Computed values

A surface Hf atom (bonded to 6 O; 0.9 Å below the adsorbate-free surface's top heavy atom) beside reacted SiHMe3 (split into C3H9Si (on Hf and O) and H (on Hf)) on pristine (001) facet of m-HfO₂ (adsorption density 0.95 nm⁻²) was studied in HSE06 ΔSCF on r²SCAN+rVV10 geometries (remark: its lab check passed, but had no case like this; the surface is metastable, as it has a lower form; its calibration, in a metal, may not carry over; other products may be lower; less sure for a transition metal in a compound), where its Hf 4f7/2 core-level binding energy (CLBE, from the surface's pre-adsorption vacuum level, aligned to one measured peak) equals 22.06 eV.